First-principles data

| compound | symmetry | case | method | result |
|---|---|---|---|---|
| 1T-HfS2 | P-3m1 | - | optB88-vdW | lowest optical-branch frequency at the BZ center (negative for an imaginary mode) 146.7 cm^-1 |
| Ge3Sn6C | R3m, No. 160 | at 6 gigapascals | hybrid DFT (HSE06) | volume 25 Å3/atom |
| RuTiSi | P-62m, No. 189 | - | DFT (PBEsol) | ΔE_f -0.9 eV/atom |
| ordered Hf0.5Zr0.5NbGe | I4mm, No. 107 | - | MACE-MPA-0 (machine-learned potential) | lowest optical-branch frequency at the BZ center (negative for an imaginary mode) 84.65 cm^-1 |
| Zr3Pd4Sb4 | I-42m | - | hybrid DFT (HSE06) | volume 23 Å3/atom |
| RbLiTe | F-43m, No. 216 | - | LMBJ | computed minimum direct band gap 3.498 eV |
| Al3PSb2 | I-4m2, No. 119 | -1% equibiaxial strain in (110) | hybrid DFT (HSE06) | computed energy gap 1.4 eV |
| ZnPb2SSe2 | P3m1, No. 156 | - | PET-MAD-S 1.6 (machine-learned potential) | volume 31 Å3/atom |